Simulation summary

compound	symmetry	system	theory	remark	result
the gas-phase dissociation MnOF → MnO + F	-	-	PBE0-D3(BJ)//ωB97X-D3(BJ)	not checked against measurements	0 K bond dissociation energy 4.72 eV
InGaZnO4 (amorphous, quench rate = 270 K/ps)	-	O atom (bonded to 2 In and 1 Zn; 3.36 Å from the defect) at an O vacancy (charge +2; the missing O was bonded to 2 In and 1 Ga; nearest metals Ga at 2.1 Å, In at 2.4 Å, In at 2.8 Å, Ga at 3.5 Å and In at 3.8 Å)	r2SCAN meta-GGA	not checked against measurements; a learned potential made the glass; includes a lasting rearrangement of the glass; without the cell's charged background, about 0.2 eV higher per unit of positive charge; with the core hole its sign may differ	initial-state contribution to the O 1s binding energy shift from the average over O atoms in the defect-free film -0.11 eV; initial-state O 1s core-level shift (CLS) from the same atom's binding energy in the pristine structure 0.24 eV
Pt	Fm-3m	cleavage through a sheet of Ru on Pt sites in the (111) plane, 3.72 Ru per nm² or 1 per 4 primitive cells of the plane, neutral cell, cut between atomic planes 2.27 Å apart	PBEsol on rescaled r2SCAN geometries	the same calculation in r2SCAN missed its lab check	change in relaxed ideal work of fracture per Ru atom (energy at the new surface minus that in the bulk, negative if embrittling) 0.51 eV; relaxed (W_sep − W_sep,pure)/W_sep,pure 8.3 %
reaction AlH(N(CH3)2)* → Al(N(CH3)2)* + H* on Al-terminated θ-CuAl2(001)	-	-	r2SCAN+rVV10//rev-vdW-DF2	the same calculation in rev-vdW-DF2 missed its lab check	transition-state energy relative to the adsorbed reactant 1.04 eV
reaction Ru(acac)3(g) + 9 Zn(C2H5)2(g) → Ru(s) + 9 Zn(g) + 45/2 C2H4(g) + 6 CO(g) + 21/2 H2(g)	-	acac: acetylacetonate	r2SCAN+rVV10//rev-vdW-DF2	this method missed its lab check, putting depositions too far uphill	ZPE-uncorrected reaction energy (electronic energies only) 35.46 eV; ΔG at 200 °C with each gas at 1 bar 7.61 eV; ΔG at 300 °C with each gas at 1 bar 2.56 eV; ΔG at 400 °C with each gas at 1 bar -2.45 eV
a-InGaZnO (In:Ga:Zn = 1:4:1)	-	Ga atom (neighbours O at 1.81, 1.81 and 1.90 Å; H at 1.59 Å; nearest metal Zn at 3.11 Å; 1.59 Å from the defect) at an O vacancy holding one H (charge +1; as H on metal; the missing O was bonded to 3 Ga; nearest metals Ga at 1.8 Å, Ga at 2.0 Å, Ga at 2.1 Å, Ga at 2.8 Å and Ga at 3.4 Å)	r2SCAN ΔSCF	not checked against measurements; a learned potential made the glass; without the cell's charged background, about 0.2 eV higher per unit of positive charge	Ga 2p XPS binding energy shift vs. the mean over Ga atoms in the defect-free film -0.32 eV
dissociative ionization of gaseous C2F5CN by electron impact to give CF2CN + CF3⁺ + 2 e⁻	-	parent molecule: pentafluoropropionitrile	r2SCAN-D4//ωB97X-D3(BJ)	-	thermodynamic threshold energy at 0 K 12.38 eV
Mo(C6H6)2 adsorbed on bare Cu2O(111)	-	coverage 0.81 per nm², reacted: split into MoC6H6O (with O from the surface, on O) and C6H6 (on Cu), 6 Mo-C bonds opened	ωB97M-V//r2SCAN+rVV10	not checked against measurements; other products may be lower	reactive adsorption energy relative to the gas-phase molecule (negative = exothermic) -2.14 eV